Simulation summary

| crystal | space group | system | theory | remark | result |
|---|---|---|---|---|---|
| silicon (Si) | Fd-3m | ordered B-for-Si substitution (1 per 16 Si sites), charge-neutral Si<sub>15</sub>B cell with F-43m symmetry, sheared on the (111) plane in the [11-2] direction, remaining stresses relaxed to zero | DFT (r2SCAN) | - | E<sub>strain</sub> at shear strain γ = 42% 354.8 meV/atom |
| ZnO | P63mc | wurtzite structure, in shear on (11-22) along [-1-123], other stresses relaxed | DFT (r2SCAN) | - | E<sub>strain</sub> at shear strain γ = 1.4% 0.4 meV/atom; E<sub>strain</sub> at shear strain γ = 3.5% 2.1 meV/atom; E<sub>strain</sub> at shear strain γ = 7% 8.5 meV/atom; E<sub>strain</sub> at shear strain γ = 10.5% 18.9 meV/atom; E<sub>strain</sub> at shear strain γ = 14% 32.8 meV/atom; E<sub>strain</sub> at shear strain γ = 17.5% 50.0 meV/atom |
| aluminum nitride (AlN) | P6<sub>3</sub>mc | ordered P-for-N substitution (1 per 8 N sites), hexagonal wurtzite, P3m1-symmetric Al<sub>8</sub>N<sub>7</sub>P cell with no net charge, stretched along [0001], free of lateral and shear stress | DFT (r2SCAN) | - | strain energy at 11.9% tensile strain 140.6 meV/atom; strain energy at 12.5% tensile strain 153.7 meV/atom |
| tantalum metal (Ta) | Im-3m | sheared along [1-11] on (110), cell otherwise free to relax | DFT (r2SCAN) | the structure may change to another form before the highest stress | E<sub>strain</sub> at shear strain γ = 12.2% 44.7 meV/atom; E<sub>strain</sub> at shear strain γ = 14% 55.2 meV/atom; E<sub>strain</sub> at shear strain γ = 17.5% 79.5 meV/atom; E<sub>strain</sub> at shear strain γ = 21% 108.3 meV/atom; E<sub>strain</sub> at shear strain γ = 22.8% 123.4 meV/atom; E<sub>strain</sub> at shear strain γ = 24.5% 138.2 meV/atom |
| gallium(III) nitride (GaN) | P6<sub>3</sub>mc | wurtzite phase, under pure shear stress on the (0001) plane in the [2-1-10] direction | DFT (r2SCAN) | - | E<sub>strain</sub> at shear strain γ = 1.4% 0.7 meV/atom; E<sub>strain</sub> at shear strain γ = 3.5% 4.2 meV/atom; E<sub>strain</sub> at shear strain γ = 7% 16.7 meV/atom; E<sub>strain</sub> at shear strain γ = 10.5% 37.3 meV/atom; E<sub>strain</sub> at shear strain γ = 14% 65.5 meV/atom; E<sub>strain</sub> at shear strain γ = 17.5% 100.6 meV/atom |
| copper (Cu) | Fm-3m | under [111] uniaxial tensile stress | DFT (r2SCAN) | - | strain energy at 1% tensile strain 0.9 meV/atom; strain energy at 2.5% tensile strain 5.0 meV/atom; strain energy at 5% tensile strain 18.9 meV/atom; strain energy at 7.5% tensile strain 40.4 meV/atom; strain energy at 10% tensile strain 67.8 meV/atom |
| LiTaO3 | R3c | LiNbO3-type structure, in tension along [10-11], other stresses relaxed | DFT (r2SCAN) | - | strain energy at 1% tensile strain 0.7 meV/atom; strain energy at 2.5% tensile strain 4.6 meV/atom; strain energy at 5% tensile strain 17.5 meV/atom; strain energy at 7.5% tensile strain 36.7 meV/atom; strain energy at 8.8% tensile strain 47.5 meV/atom; strain energy at 10% tensile strain 58.5 meV/atom |
| germanium (Ge) | Fd-3m | under [221] uniaxial tensile stress | DFT (r2SCAN) | - | strain energy at 1% tensile strain 1.0 meV/atom; strain energy at 2.5% tensile strain 6.4 meV/atom; strain energy at 5% tensile strain 23.8 meV/atom; strain energy at 7.5% tensile strain 50.5 meV/atom; strain energy at 10% tensile strain 85.1 meV/atom; strain energy at 12.5% tensile strain 125.0 meV/atom |
| TaN | Fm-3m | in shear on (001) along [110], other stresses relaxed | DFT (r2SCAN) | in r2SCAN the structure is unstable, or nearly so, even before it's strained | E<sub>strain</sub> at shear strain γ = 16.6% 47.0 meV/atom; E<sub>strain</sub> at shear strain γ = 17.5% 51.4 meV/atom; E<sub>strain</sub> at shear strain γ = 21% 70.9 meV/atom; E<sub>strain</sub> at shear strain γ = 24.5% 96.7 meV/atom; E<sub>strain</sub> at shear strain γ = 28% 131.1 meV/atom; E<sub>strain</sub> at shear strain γ = 31.5% 174.2 meV/atom |
| niobium metal (Nb) | Im-3m | under [110] uniaxial tensile stress | DFT (r2SCAN) | the structure may change to another form before the highest stress | strain energy at 3.1% tensile strain 1.8 meV/atom; strain energy at 3.8% tensile strain 2.4 meV/atom; strain energy at 5% tensile strain 4.7 meV/atom; strain energy at 7.5% tensile strain 15.5 meV/atom; strain energy at 10% tensile strain 33.9 meV/atom; strain energy at 12.5% tensile strain 60.8 meV/atom |
| ruthenium aluminide (RuAl) | Pm-3m | uniaxial deformation normal to the (111) planes, Poisson effect suppressed | DFT (r2SCAN) | run without spin, though a magnetic state lies lower at the highest stress; past the first instability in r2SCAN | strain energy at 18% tensile strain 319.6 meV/atom; strain energy at 21% tensile strain 401.2 meV/atom; strain energy at 24% tensile strain 483.7 meV/atom; strain energy at 27% tensile strain 566.1 meV/atom; strain energy at 30% tensile strain 648.9 meV/atom; strain energy at 33% tensile strain 731.7 meV/atom |
| LiNbO3 | R3c | LiNbO3-type structure, in tension along [10-11], other stresses relaxed | DFT (r2SCAN) | the structure may change to another form before the highest stress; past the first instability in r2SCAN | strain energy at 10% tensile strain 43.9 meV/atom; strain energy at 11.2% tensile strain 52.4 meV/atom; strain energy at 12.5% tensile strain 60.9 meV/atom; strain energy at 15% tensile strain 78.4 meV/atom; strain energy at 17.5% tensile strain 96.7 meV/atom; strain energy at 20% tensile strain 115.4 meV/atom |
| Al2O3 | R-3c | corundum-type structure, in biaxial tension in (0001), equal strains in the plane, free along its normal | DFT (r2SCAN) | past the first instability in r2SCAN | elastic strain energy per atom under a biaxial strain of 16% 605.6 meV/atom; elastic strain energy per atom under a biaxial strain of 18% 733.6 meV/atom; elastic strain energy per atom under a biaxial strain of 19.1% 804.1 meV/atom; elastic strain energy per atom under a biaxial strain of 19.6% 837.4 meV/atom; elastic strain energy per atom under a biaxial strain of 20% 864.2 meV/atom; elastic strain energy per atom under a biaxial strain of 20.5% 896.9 meV/atom |
| gallia (Ga<sub>2</sub>O<sub>3</sub>) | C2/m | β-Ga2O3 prototype, lattice parameters b < c < a, monoclinic angle β = 104°, equal biaxial tensile strains in (010), σ<sub>⊥</sub> = 0 | DFT (r2SCAN) | - | elastic strain energy per atom under a biaxial strain of 0.8% 1.4 meV/atom; elastic strain energy per atom under a biaxial strain of 2% 9.3 meV/atom; elastic strain energy per atom under a biaxial strain of 4% 36.7 meV/atom; elastic strain energy per atom under a biaxial strain of 6% 79.8 meV/atom |
| molybdenum (Mo) | Im-3m | sheared along [-1-11] on (112), cell otherwise free to relax | DFT (r2SCAN) | - | E<sub>strain</sub> at shear strain γ = 1.4% 1.3 meV/atom; E<sub>strain</sub> at shear strain γ = 3.5% 8.2 meV/atom; E<sub>strain</sub> at shear strain γ = 7% 32.7 meV/atom; E<sub>strain</sub> at shear strain γ = 10.5% 71.8 meV/atom; E<sub>strain</sub> at shear strain γ = 14% 122.6 meV/atom; E<sub>strain</sub> at shear strain γ = 17.5% 179.9 meV/atom |
| carbon (C) | Fd-3m | stretched equally in all directions within (111), thickness unconstrained | DFT (r2SCAN) | - | elastic strain energy per atom under a biaxial strain of 24% 1423.8 meV/atom; elastic strain energy per atom under a biaxial strain of 26% 1588.8 meV/atom |
| indium(III) phosphide (InP) | F-43m | ordered C-for-In substitution (1 per 8 In sites), charge-neutral In<sub>7</sub>CP<sub>8</sub> cell with F-43m symmetry, sheared on the (111) plane in the [11-2] direction, remaining stresses relaxed to zero | DFT (r2SCAN) | - | E<sub>strain</sub> at shear strain γ = 21% 55.8 meV/atom; E<sub>strain</sub> at shear strain γ = 22.8% 63.2 meV/atom; E<sub>strain</sub> at shear strain γ = 24.5% 67.9 meV/atom |
| platinum (Pt) | Fm-3m | sheared along [-1-12] on (111), cell otherwise free to relax | DFT (r2SCAN) | a lower, probably false magnetic state was set aside | E<sub>strain</sub> at shear strain γ = 1.4% 0.4 meV/atom; E<sub>strain</sub> at shear strain γ = 3.5% 2.9 meV/atom |
| gallium(III) arsenide (GaAs) | F-43m | ordered Zn-for-Ga substitution (1 per 8 Ga sites), charge-neutral Ga<sub>7</sub>ZnAs<sub>8</sub> cell with F-43m symmetry, sheared on the (111) plane in the [11-2] direction, remaining stresses relaxed to zero | DFT (r2SCAN) | - | E<sub>strain</sub> at shear strain γ = 21% 81.5 meV/atom; E<sub>strain</sub> at shear strain γ = 24.5% 107.7 meV/atom; E<sub>strain</sub> at shear strain γ = 28% 136.0 meV/atom; E<sub>strain</sub> at shear strain γ = 31.5% 166.0 meV/atom; E<sub>strain</sub> at shear strain γ = 35% 197.3 meV/atom; E<sub>strain</sub> at shear strain γ = 38.5% 229.0 meV/atom |
| scandium trialuminide (Al<sub>3</sub>Sc) | Pm-3m | Cu3Au-type (L1_2), tensile loading in the [100] direction, zero transverse and shear stresses | DFT (r2SCAN) | past the first instability in r2SCAN | strain energy at 30% tensile strain 435.7 meV/atom; strain energy at 32.5% tensile strain 483.6 meV/atom; strain energy at 35% tensile strain 530.4 meV/atom |
| BaTiO3 | P4mm | tetragonal perovskite structure, in tension along [110], other stresses relaxed | DFT (r2SCAN) | in r2SCAN the structure is unstable, or nearly so, even before it's strained | strain energy at 30% tensile strain 654.1 meV/atom; strain energy at 32.5% tensile strain 743.6 meV/atom; strain energy at 35% tensile strain 835.3 meV/atom; strain energy at 37.5% tensile strain 928.8 meV/atom; strain energy at 40% tensile strain 1024.0 meV/atom; strain energy at 42.5% tensile strain 1120.2 meV/atom |
| cadmium telluride (CdTe) | F-43m | under [100] uniaxial tensile stress | DFT (r2SCAN) | past the first instability in r2SCAN | strain energy at 47.5% tensile strain 677.4 meV/atom |
| lanthanum(III) oxide (La<sub>2</sub>O<sub>3</sub>) | P-3m1 | A-type structure, in tension along [0001], other stresses relaxed | DFT (r2SCAN) | - | strain energy at 15% tensile strain 96.8 meV/atom; strain energy at 16.2% tensile strain 110.3 meV/atom; strain energy at 17.5% tensile strain 123.5 meV/atom |
| silicon dioxide (SiO<sub>2</sub>) | P3<sub>1</sub>21 | alpha-quartz form, loaded perpendicular to (0001), transverse cell dimensions held constant | DFT (r2SCAN) | - | strain energy at 1.2% tensile strain 0.6 meV/atom; strain energy at 3% tensile strain 3.6 meV/atom; strain energy at 6% tensile strain 14.2 meV/atom; strain energy at 9% tensile strain 31.2 meV/atom; strain energy at 12% tensile strain 57.0 meV/atom; strain energy at 13.5% tensile strain 75.4 meV/atom |
| nickel monosilicide (NiSi) | Pnma | MnP-type, b < a < c, uniaxial compression along [010], all other stress components relaxed | DFT (r2SCAN) | - | E<sub>strain</sub> at 6% compressive strain 9.3 meV/atom |
| ruthenium metal (Ru) | P6<sub>3</sub>/mmc | uniaxial deformation normal to the (11-20) planes, Poisson effect suppressed | DFT (r2SCAN) | - | strain energy at 1.2% tensile strain 3.4 meV/atom; strain energy at 3% tensile strain 20.5 meV/atom; strain energy at 6% tensile strain 75.7 meV/atom; strain energy at 9% tensile strain 155.8 meV/atom |
| hafnium dioxide (HfO<sub>2</sub>) | P2<sub>1</sub>/c | baddeleyite form with β = 100° and a < b < c, loaded in equitriaxial (hydrostatic) tension | DFT (r2SCAN) | - | elastic strain energy per atom at an average linear strain of 0.8% 4.1 meV/atom; elastic strain energy per atom at an average linear strain of 1.4% 12.9 meV/atom; elastic strain energy per atom at an average linear strain of 1.7% 19.0 meV/atom; elastic strain energy per atom at an average linear strain of 2% 26.2 meV/atom; elastic strain energy per atom at an average linear strain of 2.5% 40.3 meV/atom; elastic strain energy per atom at an average linear strain of 3% 56.4 meV/atom |
| niobium mononitride (NbN) | Fm-3m | under [111] uniaxial tensile stress | DFT (r2SCAN) | in r2SCAN the structure is unstable, or nearly so, even before it's strained | strain energy at 15% tensile strain 124.9 meV/atom; strain energy at 17.5% tensile strain 167.9 meV/atom; strain energy at 20% tensile strain 221.6 meV/atom; strain energy at 22.5% tensile strain 286.5 meV/atom; strain energy at 25% tensile strain 363.0 meV/atom; strain energy at 27.5% tensile strain 450.6 meV/atom |
| purple gold (AuAl<sub>2</sub>) | Fm-3m | C1 (fluorite) structure, fully relaxed tensile deformation in the [100] direction | DFT (r2SCAN) | past the first instability in r2SCAN | strain energy at 17.5% tensile strain 115.4 meV/atom; strain energy at 20% tensile strain 149.1 meV/atom; strain energy at 22.5% tensile strain 187.1 meV/atom; strain energy at 25% tensile strain 228.1 meV/atom; strain energy at 27.5% tensile strain 272.0 meV/atom; strain energy at 30% tensile strain 318.4 meV/atom |
| TiN | Fm-3m | in biaxial tension in (100), equal strains in the plane, free along its normal | DFT (r2SCAN) | - | elastic strain energy per atom under a biaxial strain of 0.8% 2.7 meV/atom; elastic strain energy per atom under a biaxial strain of 2% 15.6 meV/atom; elastic strain energy per atom under a biaxial strain of 4% 56.7 meV/atom |
| W | Im-3m | in uniaxial strain normal to (100), lateral lattice held | DFT (r2SCAN) | - | strain energy at 1.2% tensile strain 3.9 meV/atom; strain energy at 3% tensile strain 23.5 meV/atom; strain energy at 6% tensile strain 87.4 meV/atom; strain energy at 9% tensile strain 182.7 meV/atom; strain energy at 12% tensile strain 302.0 meV/atom; strain energy at 15% tensile strain 438.0 meV/atom |
| silicon nitride (Si<sub>3</sub>N<sub>4</sub>) | P6<sub>3</sub>/m | β-Si<sub>3</sub>N<sub>4</sub>-type phase, tensile loading in the [10-11] direction, all other stresses zero | DFT (r2SCAN) | - | strain energy at 15% tensile strain 232.5 meV/atom; strain energy at 17.5% tensile strain 310.9 meV/atom; strain energy at 20% tensile strain 397.0 meV/atom; strain energy at 22.5% tensile strain 489.0 meV/atom; strain energy at 24% tensile strain 547.1 meV/atom; strain energy at 25% tensile strain 583.5 meV/atom |